DFT results

Compound  Space group  System  Method  Remark  Result
SrCaSn (0 0 1)  Pnma  Sr termination above Sn, from the bulk band edges  HSE  -  E_vac − E_VBM 2.67 eV
ZnTe  -  Clᵢ migration, -1 charge state  HSE  this method missed its lab check  migration barrier in all three dimensions 1.03 eV
wurtzite CdS  P63mc  N on S's site  HSE  -  acceptor level (0/−) above E_v 0.64 eV; acceptor level (0/−) below E_c 1.59 eV
ScInS₂  R3̄m  In on the Sc site, in the growth that favours it most  r2SCAN with HSE06 band edges  -  midgap formation energy 0.50 eV
LiAsF₆  R3̄  Si-for-As substitution  r2SCAN with HSE06 band edges  further charges may be stable  luminescence band width at 300 K for capture of an electron by the defect with charge 0 1.08 eV
diamond-cubic Ge  Fd-3m  C on Ge's site next to a vacancy of Ge  HSE  shallow levels aren't counted  max. stable charge state 0 e; minimum stable defect charge q -3 e
Lu2TiO5  Pnma  (101) surface, ending in O over Ti, Lu, O, 2 O, O, O, Ti, Lu, LuO and O  r²SCAN  -  occupied surface-state level above the bulk VBM 0.80 eV; tensile surface stress τ averaged over in-plane directions 3.2 N/m
Cs₂ZrF₆  P3̄m1  Ba-for-Cs substitution  r2SCAN with HSE06 band edges  further charges may be stable  donor level (+/0) above E_v 7.11 eV; donor level (+/0) below E_c 2.10 eV
orpiment (As2S3)  P21/c  Ge on As's site, site 4e at 0.38 0.18 0.01  DD-RSH-CAM  -  donor level (+/0) above E_v 1.21 eV; donor level (+/0) below E_c 1.82 eV; acceptor level (0/−) above E_v 1.37 eV; acceptor level (0/−) below E_c 1.66 eV
MgCdSe₂  P3m1  Cd on the Se site, site 1a at 0 0 0.63  r2SCAN+rVV10 with HSE06 band edges  -  E_ZPL (hole capture, initial charge +1) 1.56 eV; lattice relaxation energy for hole capture by the +1 charge state 0.53 eV; average vibrational quantum for hole capture by a center of charge +1 14 meV; HR factor S, lower limit (h⁺ capture, charge state +1) 38.2; classical activation barrier to radiationless hole capture at a centre of charge +1 0.50 eV; emission peak energy for radiative hole capture in charge state +1 1.03 eV
Ni₃Rh₃S₈  R3̄m  dilute Si impurity  r²SCAN  it replaces Rh  solution energy referenced to the solute chemical potential at saturation 0.10 eV; ΔV on adding the solute 0.6 Å³ per solute atom
Ho₂ReC₂  Pnma  neutral Re vacancy, Re-rich  r²SCAN  -  formation enthalpy 3.65 eV